Calculated properties

1. CNC(CH2)NC* dissociation to CH2CNC* + CN* on CN-precovered Ru(0001) (3.9 CN nm⁻²), 1.02 nm² cell: harmonic transition-state theory on optB88-vdW//rev-vdW-DF2 (remark: the same calculation in rev-vdW-DF2 missed its lab check on clean surfaces' barriers; the layer rearranges into a higher form than its reference, and a lower one may exist) log10 k_f(200 °C) in s⁻¹ 2.3, log10 k_f(300 °C) in s⁻¹ 4.3, log10 k_f(400 °C) in s⁻¹ 5.7, log10 of the reverse rate constant in s⁻¹ at 300 °C, per site at unit coverages 7.4
2. reaction WH2(Cp)* → WH2* + (Cp)* on W(110): harmonic transition-state theory on r2SCAN+rVV10//rev-vdW-DF2 (remark: the same calculation in rev-vdW-DF2 missed its lab check on barriers; DFT didn't follow the whole path) log10 k_f(200 °C) in s⁻¹ -2.7, log10 k_f(300 °C) in s⁻¹ -0.2, log10 k_f(400 °C) in s⁻¹ 1.5, log10 of the reverse rate constant in s⁻¹ at 300 °C, per site at unit coverages -0.4
3. bond scission in MoO(NH3)Cl3* to give MoOCl3* and NH3* on a β-Mo2N(001) slab terminated by Mo and N atoms: harmonic transition-state theory on r2SCAN+rVV10//rev-vdW-DF2 (remark: the same calculation in rev-vdW-DF2 missed its lab check on barriers; only an estimate, as no saddle converged) log10 k_f(200 °C) in s⁻¹ 2.8, log10 k_f(300 °C) in s⁻¹ 4.8, log10 k_f(400 °C) in s⁻¹ 6.2
4. Al(C2H5)2(CH3)(ads) → Al(C2H5)2(ads) + CH3(ads) on Al3Ta(110) with Al termination: harmonic transition-state theory on RPBE//rev-vdW-DF2 (remark: no saddle, as the path falls straight to the products) log10 k_f(200 °C) in s⁻¹ 12.9, log10 k_f(300 °C) in s⁻¹ 13.0, log10 k_f(400 °C) in s⁻¹ 13.0, log10 of the reverse rate constant in s⁻¹ at 300 °C, per site at unit coverages 9.8, log10 of the probability of reaction per surface impingement from the gas at 300 °C -6.0
5. splitting of chemisorbed SiH2Cl into adsorbed SiHCl and a hydrogen adatom on Si-terminated C54-type TiSi2(111): harmonic transition-state theory on RPBE//rev-vdW-DF2 log10 k_f(200 °C) in s⁻¹ 11.5, log10 k_f(300 °C) in s⁻¹ 11.7, log10 k_f(400 °C) in s⁻¹ 11.8, log10 of the reverse rate constant in s⁻¹ at 300 °C, per site at unit coverages 9.6
6. the reaction CH3* + O* → CH2* + OH* on Ir(111): harmonic transition-state theory on rev-vdW-DF2 (remark: this method missed its lab check on barriers) log10 k_fwd (s⁻¹ per site, unit coverages) at 200 °C -1.0, log10 k_fwd (s⁻¹ per site, unit coverages) at 300 °C 1.3, log10 k_fwd (s⁻¹ per site, unit coverages) at 400 °C 2.9, log10 of the reverse rate constant in s⁻¹ at 300 °C, per site at unit coverages 3.5
7. the reaction SiBrCl* → SiCl* + Br* on Si-terminated HfSi(210) (axes b < c < a): harmonic transition-state theory on r2SCAN+rVV10//rev-vdW-DF2 (remark: the same calculation in rev-vdW-DF2 missed its lab check on barriers) log10 k_f(200 °C) in s⁻¹ 11.1, log10 k_f(300 °C) in s⁻¹ 11.4, log10 k_f(400 °C) in s⁻¹ 11.6, log10 of the reverse rate constant in s⁻¹ at 300 °C, per site at unit coverages 9.2
8. CH3N(CH2)CH2CH2N(CH3)CH3* → CH3N(CH)CH2CH2N(CH3)CH3* + H* on Al/Ni-terminated NiAl(110): harmonic transition-state theory on RPBE//rev-vdW-DF2 log10 k_f(200 °C) in s⁻¹ 5.1, log10 k_f(300 °C) in s⁻¹ 6.5, log10 k_f(400 °C) in s⁻¹ 7.5, log10 of the reverse rate constant in s⁻¹ at 300 °C, per site at unit coverages 8.4